Computed values

## Co₃Fe₂MnNi₂ in P-4m2, No. 115
MS-B86bl results
remark: not the ground state
DOS within ~0.2 eV of EF: 0.830 states/eV per atom
spin polarization near the Fermi level: -37.36 %
maximum spin magnetic moment on a single atom: 3.153 μB

## AgLa₂Pd₂ in Cmmm, No. 65, -3% biaxial strain in the (001) plane
r2SCAN meta-GGA results
DOS within ~0.2 eV of EF: 0.668 states/eV per atom
strain-induced change in total energy: 17.07 meV atom⁻¹
mean in-plane stress σ∥ (positive = tensile): -3.709 GPa

## Al₄Co₃Fe in P4/mmm, No. 123
PBEsol+SOC results
DOS within ~0.2 eV of EF: 0.520 states/eV per atom
maximum spin magnetic moment on a single atom: 0.339 μB
largest absolute orbital contribution to an atom's magnetic moment: 0.016 μB

## As₂VW in Pmc2₁, No. 26
PBEsol+SOC results
DOS within ~0.2 eV of EF: 0.632 states/eV per atom

## InLa₂Te in Pmmm, No. 47
SCAN+rVV10 results
DOS within ~0.2 eV of EF: 0.785 states/eV per atom
avg. Fermi velocity vF: 3.552 10⁵ m/s
relative energy vs. the Cmcm polymorph: 83.92 meV atom⁻¹

## Ti3C2N in Immm, at 6 GPa
r2SCAN meta-GGA results
DOS within ~0.2 eV of EF: 0.242 states/eV per atom

## Ge₂SSnTe₂ in P-3m1, No. 164, at 3 GPa
DFT (PBEsol) results
DOS within ~0.2 eV of EF: 0.060 states/eV per atom

## Cu₆Ni in Fmmm, No. 69
HSE06 hybrid DFT results
DOS within ~0.2 eV of EF: 0.296 states/eV per atom

## Cu₄Hg₅Mn in P4/mmm, No. 123
MS-PBEl results
DOS within ~0.2 eV of EF: 0.306 states/eV per atom
maximum spin magnetic moment on a single atom: 4.020 μB

## Ca₂Sb₂Zn in C2/m, No. 12, +2% biaxial strain in the (010) plane, other dimensions held
DFT (PBEsol) results
DOS within ~0.2 eV of EF: 0.174 states/eV per atom
strain-induced change in total energy: 6.229 meV atom⁻¹
mean in-plane stress σ∥ (positive = tensile): 1.818 GPa

## Al₅Ni₂Ru₃ in P2/m, No. 10, +1.5% biaxial strain in the (001) plane
AM05 results
DOS within ~0.2 eV of EF: 0.253 states/eV per atom

## YC₂ (yttrium dicarbide) in C2/c, No. 15
r2SCAN meta-GGA results
DOS within ~0.2 eV of EF: 0.256 states/eV per atom
VRH shear modulus G: 45.98 GPa
Hill Young's modulus EH: 120.0 GPa
Poisson's ratio (Voigt–Reuss–Hill average): 0.305
longitudinal acoustic velocity (polycrystalline average): 6.074 km/s
polycrystalline shear wave velocity: 3.220 km/s

## Fe₄Ge₄SrZr in C2/m, No. 12, no spin
DFT-LDA results
DOS within ~0.2 eV of EF: 1.234 states/eV per atom

## Ba₂IrN₆ in Fm-3m, No. 225
WC results
DOS within ~0.2 eV of EF: 1.240 states/eV per atom

## CoNbRu in P6₃/mmc, No. 194
AM05 results
DOS within ~0.2 eV of EF: 0.736 states/eV per atom

## CaGa₂MgNi in P4/mmm, No. 123, at 1.5 GPa
DFT-LDA results
DOS within ~0.2 eV of EF: 0.506 states/eV per atom